| Compound | Space group | Method | Result |
|---|---|---|---|
| Ir7Al3 | C2/m | PBEsol | mean first-shell distance ⟨R⟩ for the Ir site 2.746 angstrom |
| Mg2Zn2SSe3 | P-421m | r2SCAN | heat of formation -1.18 eV atom⁻¹ |